Computed values

1. homogeneous gas-phase silylation step SiBr4 + Si2H6 → SiH3SiBr3 + SiH3Br: transition-state theory with Eckart tunneling on PBE0-D3(BJ)//ωB97X-D3(BJ) (remark: not checked against measurements) log10 of the high-pressure-limit rate constant (cm³ molecule⁻¹ s⁻¹) at 100 °C -46.8, log10 of the high-pressure-limit rate constant (cm³ molecule⁻¹ s⁻¹) at 200 °C -39.8, log10 of the high-pressure-limit rate constant (cm³ molecule⁻¹ s⁻¹) at 300 °C -35.3, log10 of the high-pressure-limit rate constant (cm³ molecule⁻¹ s⁻¹) at 400 °C -32.1
2. gas-phase reaction Si(CH3)3(N(CH3)2) + cyclo[OSiH2OSiH2OSiH2] → Si(CH3)3(OSiH2OSiH2OSiH2N(CH3)2), second reactant: a molecular model of a siloxane ring of three Si; surface modeled: silica: transition-state theory with Eckart tunneling on r2SCAN-D4//ωB97X-D3(BJ) (remark: not checked against measurements) log10 of the high-pressure-limit rate constant (cm³ molecule⁻¹ s⁻¹) at 100 °C -30.5, log10 of the high-pressure-limit rate constant (cm³ molecule⁻¹ s⁻¹) at 200 °C -27.6, log10 of the high-pressure-limit rate constant (cm³ molecule⁻¹ s⁻¹) at 300 °C -25.6, log10 of the high-pressure-limit rate constant (cm³ molecule⁻¹ s⁻¹) at 400 °C -24.2
3. gas-phase oxidative addition IrCp(CO) + H2O → IrHCp(OH)(CO): transition-state theory with Eckart tunneling on PBE0-D3(BJ)//ωB97X-D3(BJ) (remark: the same calculation in ωB97M-V missed its lab check on rates; needs a change of spin, so may be far slower; overstated, as the saddle lies below the reactants; may be far slower at low pressure; strong spin-orbit coupling is left out) log10 of the high-pressure-limit rate constant (cm³ molecule⁻¹ s⁻¹) for the singlet pathway at 100 °C -10.5, log10 of the high-pressure-limit rate constant (cm³ molecule⁻¹ s⁻¹) for the singlet pathway at 200 °C -11.3, log10 of the high-pressure-limit rate constant (cm³ molecule⁻¹ s⁻¹) for the singlet pathway at 300 °C -11.7, log10 of the high-pressure-limit rate constant (cm³ molecule⁻¹ s⁻¹) for the singlet pathway at 400 °C -12.0
4. gas-phase reaction HfCp2Cl2 + Si(O)(OSiH3)2 → Hf(OSi(OSiH3)2(cyclo[CHCHCHCHCH]))CpCl2, second reactant: a molecular model of a silanone, which is an Si=O; surface modeled: silica: transition-state theory with Eckart tunneling on ωB97M-V//ωB97X-D3(BJ) (remark: not checked against measurements) log10 of the high-pressure-limit rate constant (cm³ molecule⁻¹ s⁻¹) at 100 °C -23.7, log10 of the high-pressure-limit rate constant (cm³ molecule⁻¹ s⁻¹) at 200 °C -22.2, log10 of the high-pressure-limit rate constant (cm³ molecule⁻¹ s⁻¹) at 300 °C -21.2, log10 of the high-pressure-limit rate constant (cm³ molecule⁻¹ s⁻¹) at 400 °C -20.4
5. vapor-phase reaction of Pt(acac)2 with Zn(C2H5)2 to form Pt(C2H5)(acac) and Zn(C2H5)(acac), acac: acetylacetonate: transition-state theory with Eckart tunneling on PBE0-D3(BJ)//ωB97X-D3(BJ) (remark: not checked against measurements) log10 of the high-pressure-limit rate constant (cm³ molecule⁻¹ s⁻¹) at 100 °C -27.4, log10 of the high-pressure-limit rate constant (cm³ molecule⁻¹ s⁻¹) at 200 °C -24.9, log10 of the high-pressure-limit rate constant (cm³ molecule⁻¹ s⁻¹) at 300 °C -23.3, log10 of the high-pressure-limit rate constant (cm³ molecule⁻¹ s⁻¹) at 400 °C -22.1
6. the gas-phase silylation Si(CH3)3(N(CH3)2) + Si2H6 → CH3N(CH3)Si(CH3)2SiH3 + SiH3CH3: transition-state theory with Eckart tunneling on PBE0-D3(BJ)//ωB97X-D3(BJ) (remark: not checked against measurements) log10 of the high-pressure-limit rate constant (cm³ molecule⁻¹ s⁻¹) at 100 °C -60.6, log10 of the high-pressure-limit rate constant (cm³ molecule⁻¹ s⁻¹) at 200 °C -51.2, log10 of the high-pressure-limit rate constant (cm³ molecule⁻¹ s⁻¹) at 300 °C -45.0, log10 of the high-pressure-limit rate constant (cm³ molecule⁻¹ s⁻¹) at 400 °C -40.6
7. metathesis reaction TiBr4 + SiH2Cl2 → TiHBr3 + SiHBrCl2 in the gas phase: transition-state theory with Eckart tunneling on PW6B95-D3(BJ)//ωB97X-D3(BJ) (remark: not checked against measurements; part of the path wasn't followed, so the barrier may be higher) log10 of the high-pressure-limit rate constant (cm³ molecule⁻¹ s⁻¹) at 100 °C -29.0, log10 of the high-pressure-limit rate constant (cm³ molecule⁻¹ s⁻¹) at 200 °C -25.9, log10 of the high-pressure-limit rate constant (cm³ molecule⁻¹ s⁻¹) at 300 °C -24.0, log10 of the high-pressure-limit rate constant (cm³ molecule⁻¹ s⁻¹) at 400 °C -22.5
8. metathesis reaction Pt(CH3)2(CO)2 + AlCl3 → Pt(CH3)Cl(CO)2 + Al(CH3)Cl2 in the gas phase: transition-state theory with Eckart tunneling on ωB97M-V//ωB97X-D3(BJ) (remark: not checked against measurements; overstated, as the saddle lies below the reactants) log10 of the high-pressure-limit rate constant (cm³ molecule⁻¹ s⁻¹) at 100 °C -16.5, log10 of the high-pressure-limit rate constant (cm³ molecule⁻¹ s⁻¹) at 200 °C -16.3, log10 of the high-pressure-limit rate constant (cm³ molecule⁻¹ s⁻¹) at 300 °C -16.1, log10 of the high-pressure-limit rate constant (cm³ molecule⁻¹ s⁻¹) at 400 °C -16.0
9. gas-phase reaction Si(OCH3)3(CH2CH2CH3) + cyclo[NHSiH2NHSiH2] → Si(OCH3)2(CH2CH2CH3)(cyclo[NSiH2NHSiH2]) + CH3OH, second reactant: a molecular model of a silazane ring of two Si; surface modeled: silicon nitride: transition-state theory with Eckart tunneling on ωB97M-V//ωB97X-D3(BJ) (remark: not checked against measurements; a structure keeps a stray imaginary mode) log10 of the high-pressure-limit rate constant (cm³ molecule⁻¹ s⁻¹) at 100 °C -32.9, log10 of the high-pressure-limit rate constant (cm³ molecule⁻¹ s⁻¹) at 200 °C -29.5, log10 of the high-pressure-limit rate constant (cm³ molecule⁻¹ s⁻¹) at 300 °C -27.2, log10 of the high-pressure-limit rate constant (cm³ molecule⁻¹ s⁻¹) at 400 °C -25.5
10. gas-phase protolysis Rh(cod)Cp + HCl → Rh(cod)Cl + CpH, cod: 1,5-cyclooctadiene: transition-state theory with Eckart tunneling on PW6B95-D3(BJ)//ωB97X-D3(BJ) (remark: the same calculation in ωB97M-V missed its lab check on rates) log10 of the high-pressure-limit rate constant (cm³ molecule⁻¹ s⁻¹) at 100 °C -24.8, log10 of the high-pressure-limit rate constant (cm³ molecule⁻¹ s⁻¹) at 200 °C -22.4, log10 of the high-pressure-limit rate constant (cm³ molecule⁻¹ s⁻¹) at 300 °C -20.9, log10 of the high-pressure-limit rate constant (cm³ molecule⁻¹ s⁻¹) at 400 °C -19.8
11. gas-phase reaction of RhCl3 with HCl giving the oxidative-addition product RhHCl4: transition-state theory with Eckart tunneling on ωB97M-V//ωB97X-D3(BJ) (remark: this method missed its lab check on rates; a ground state's spin is unsure; needs a change of spin, so may be far slower; may be far slower at low pressure; a path in another spin may be far faster) base-10 logarithm of the bimolecular rate constant in cm³ molecule⁻¹ s⁻¹ for the triplet path at 100 °C in the high-pressure limit -28.1, base-10 logarithm of the bimolecular rate constant in cm³ molecule⁻¹ s⁻¹ for the triplet path at 200 °C in the high-pressure limit -24.7, base-10 logarithm of the bimolecular rate constant in cm³ molecule⁻¹ s⁻¹ for the triplet path at 300 °C in the high-pressure limit -22.5, base-10 logarithm of the bimolecular rate constant in cm³ molecule⁻¹ s⁻¹ for the triplet path at 400 °C in the high-pressure limit -20.9
12. gas-phase reaction of Co(CH2CHCH2)(CO)2 with Si2H6 giving the oxidative-addition product Co(CH2CHCH2)(SiH3)2(CO)2: transition-state theory with Eckart tunneling on PW6B95-D3(BJ)//ωB97X-D3(BJ) (remark: the same calculation in ωB97M-V missed its lab check on rates; may be far slower at low pressure) log10 of the high-pressure-limit rate constant (cm³ molecule⁻¹ s⁻¹) at 100 °C -19.0, log10 of the high-pressure-limit rate constant (cm³ molecule⁻¹ s⁻¹) at 200 °C -18.1, log10 of the high-pressure-limit rate constant (cm³ molecule⁻¹ s⁻¹) at 300 °C -17.5, log10 of the high-pressure-limit rate constant (cm³ molecule⁻¹ s⁻¹) at 400 °C -17.0
13. metathesis reaction TaF5 + SiH(CH3)3 → TaHF4 + SiF(CH3)3 in the gas phase: transition-state theory with Eckart tunneling on r2SCAN-D4//ωB97X-D3(BJ) (remark: not checked against measurements) log10 of the high-pressure-limit rate constant (cm³ molecule⁻¹ s⁻¹) at 100 °C -21.3, log10 of the high-pressure-limit rate constant (cm³ molecule⁻¹ s⁻¹) at 200 °C -19.9, log10 of the high-pressure-limit rate constant (cm³ molecule⁻¹ s⁻¹) at 300 °C -18.9, log10 of the high-pressure-limit rate constant (cm³ molecule⁻¹ s⁻¹) at 400 °C -18.2
14. gas-phase reaction of Rh(CH2CHCH2)(CO)2 with SiH2Cl2 giving the oxidative-addition product RhH(CH2CHCH2)(SiHCl2)(CO)2: transition-state theory with Eckart tunneling on r2SCAN-D4//ωB97X-D3(BJ) (remark: the same calculation in ωB97M-V missed its lab check on rates; part of the path wasn't followed, so the barrier may be higher; a lower saddle may exist; overstated, as the saddle lies below the reactants; may be far slower at low pressure) log10 of the high-pressure-limit rate constant (cm³ molecule⁻¹ s⁻¹) at 100 °C -15.6, log10 of the high-pressure-limit rate constant (cm³ molecule⁻¹ s⁻¹) at 200 °C -15.6, log10 of the high-pressure-limit rate constant (cm³ molecule⁻¹ s⁻¹) at 300 °C -15.6, log10 of the high-pressure-limit rate constant (cm³ molecule⁻¹ s⁻¹) at 400 °C -15.6
15. SnCl4 + CH3 → SnCl3 + CH3Cl (abstraction, gas phase): transition-state theory with Eckart tunneling on r2SCAN-D4//ωB97X-D3(BJ) log10 of the high-pressure-limit rate constant (cm³ molecule⁻¹ s⁻¹) at 100 °C -16.0, log10 of the high-pressure-limit rate constant (cm³ molecule⁻¹ s⁻¹) at 200 °C -15.2, log10 of the high-pressure-limit rate constant (cm³ molecule⁻¹ s⁻¹) at 300 °C -14.7, log10 of the high-pressure-limit rate constant (cm³ molecule⁻¹ s⁻¹) at 400 °C -14.4
16. the gas-phase reaction HfCpCl3 + SiH(NH2)3 → HfHCpCl2 + SiCl(NH2)3, second reactant: a molecular model of a hydride on nitride; surface modeled: silicon nitride: transition-state theory with Eckart tunneling on ωB97M-V//ωB97X-D3(BJ) (remark: not checked against measurements; another of the model's groups binds in the highest saddle, which may lie too low) log10 of the high-pressure-limit rate constant (cm³ molecule⁻¹ s⁻¹) at 100 °C -19.8, log10 of the high-pressure-limit rate constant (cm³ molecule⁻¹ s⁻¹) at 200 °C -18.7, log10 of the high-pressure-limit rate constant (cm³ molecule⁻¹ s⁻¹) at 300 °C -18.4, log10 of the high-pressure-limit rate constant (cm³ molecule⁻¹ s⁻¹) at 400 °C -18.2